Formula & Space group & Case & Theory & Remark & Result & measured \\
\hline
TiPtHg & P4/nmm, no. 129 & shear strain of +1.2% between the [100] and [001] directions & optB86b-vdW & - & density of states within about 0.2 eV of the Fermi level 0.916 states/eV per atom & - \\
Si3CSn2 & Imm2, no. 44 & +1.5% equibiaxial strain in (100), other strain components zero & DFT (PBEsol) & - & density of states within about 0.2 eV of the Fermi level 0.195 states/eV per atom; energy relative to the unstrained cell 5.406 meV/atom; mean in-plane stress, positive in tension 2.756 GPa & - \\
CuInAg & P21/m, no. 11 & using the CuInSn cell parameters & HSE06 hybrid DFT & - & density of states within about 0.2 eV of the Fermi level 0.299 states/eV per atom & - \\
K2ScRuO6 & Fm-3m & on the lattice of K2LaRuO6 & DFT-LDA & - & density of states within about 0.2 eV of the Fermi level 0.456 states/eV per atom & - \\
WRh & Pmma, no. 51 & - & vdW-DF3-opt1 & - & density of states within about 0.2 eV of the Fermi level 0.728 states/eV per atom; mean Fermi velocity 5.287 10⁵ m/s & - \\
LaYSbC2 & I4mm & on the lattice of LaYSbO2 & DFT (PBEsol) & - & density of states within about 0.2 eV of the Fermi level 0.888 states/eV per atom; Drude plasma energy (mean over directions) 4.075 eV; Drude plasma energy (in the basal plane) 4.371 eV; Drude plasma energy (along c) 3.410 eV; resistivity times mean free path, ρλ (mean over directions) 11.47 10⁻¹⁶ Ω m²; resistivity times mean free path, ρλ (in the basal plane) 10.08 10⁻¹⁶ Ω m² & - \\
W2RuAg & Cmmm, no. 65 & - & r2SCAN meta-GGA & - & density of states within about 0.2 eV of the Fermi level 0.597 states/eV per atom; Drude plasma energy (mean over directions) 5.823 eV; resistivity times mean free path, ρλ (mean over directions) 9.408 10⁻¹⁶ Ω m² & - \\
La4Sc & R-3m, no. 166 & P = 1 GPa & HSE06 hybrid DFT & - & density of states within about 0.2 eV of the Fermi level 1.117 states/eV per atom & - \\
CaRhNiSi2 & I-4m2 & +2.4% uniaxial strain along [110], other dimensions held & DFT (PBEsol) & - & density of states within about 0.2 eV of the Fermi level 0.586 states/eV per atom; energy relative to the unstrained cell 5.109 meV/atom; uniaxial stress, positive in tension 4.043 GPa & - \\
BaAg2ZnSn & Imm2, no. 44 & - & r2SCAN+SOC & - & density of states within about 0.2 eV of the Fermi level 0.325 states/eV per atom & - \\
ordered Zr0.5Ti0.5Al3 & P4/mmm, no. 123 & - & AM05 & doubtful & density of states within about 0.2 eV of the Fermi level 0.557 states/eV per atom & - \\
Pd3Zn & I4/mmm, no. 139 & - & DFT-LDA & - & density of states within about 0.2 eV of the Fermi level 0.840 states/eV per atom; mean Fermi velocity 2.743 10⁵ m/s & - \\
W3Si4 & I4/mmm, no. 139 & - & HISS+SOC & - & density of states within about 0.2 eV of the Fermi level 0.143 states/eV per atom & - \\
Ni2AgZn & P4/mmm, no. 123 & P = 6 GPa & HSE06 hybrid DFT & - & density of states within about 0.2 eV of the Fermi level 0.184 states/eV per atom; mean Fermi velocity 8.613 10⁵ m/s & - \\
FeGe2 (iron digermanide) & I4/mcm, no. 140 & P = 3 GPa & LAK & - & density of states within about 0.2 eV of the Fermi level 0.361 states/eV per atom; spin polarisation near the Fermi level -6.69 %; largest spin moment on one atom 2.113 μB & FeGe2 (I4/mcm) at ambient pressure: ordered moment 1 μB (for Fe, 4.2 K, approximate) \\
SrZnIn2Sn & I4mm, no. 107 & - & r2SCAN meta-GGA & - & density of states within about 0.2 eV of the Fermi level 0.237 states/eV per atom; Drude plasma energy (mean over directions) 3.678 eV; Drude plasma energy (in the basal plane) 4.123 eV; Drude plasma energy (along c) 2.566 eV & - \\
HfAu2 & I4/mmm, no. 139 & using the TiAu2 cell parameters & HSE06 hybrid DFT & - & density of states within about 0.2 eV of the Fermi level 0.297 states/eV per atom; mean Fermi velocity 3.307 10⁵ m/s & - \\
HfSn2Te6 & P-3m1, no. 164 & biaxially strained by +1% in the (0001) plane & HSE06+D3(BJ) & - & density of states within about 0.2 eV of the Fermi level 0.151 states/eV per atom; energy relative to the unstrained cell 1.433 meV/atom; mean in-plane stress, positive in tension 0.881 GPa & - \\
LaCuAl3 & I4mm, no. 107 & - & optB88-vdW & - & density of states within about 0.2 eV of the Fermi level 0.296 states/eV per atom & - \\
ordered Al0.5In0.5Zr2C & P-6m2, no. 187 & - & r2SCAN+rVV10 & - & density of states within about 0.2 eV of the Fermi level 0.288 states/eV per atom & - \\
TaWGeSi3 & P4mm, no. 99 & biaxially strained by +1.6% in the (100) plane & r2SCAN+SOC & - & density of states within about 0.2 eV of the Fermi level 0.226 states/eV per atom & - \\
InB3Sb2As2 & Amm2, no. 38 & - & r2SCAN meta-GGA & - & density of states within about 0.2 eV of the Fermi level 0.165 states/eV per atom & - \\
Cu3Sc & I4/mmm, no. 139 & - & DFT-LDA & - & density of states within about 0.2 eV of the Fermi level 0.455 states/eV per atom; mean Fermi velocity 4.977 10⁵ m/s & - \\
Mo2CrMn3 & R-3m, no. 166 & biaxially strained by +0.5% in the (0001) plane & r2SCAN+rVV10 & - & density of states within about 0.2 eV of the Fermi level 1.357 states/eV per atom; energy relative to the unstrained cell 0.903 meV/atom; mean in-plane stress, positive in tension 2.235 GPa & - \\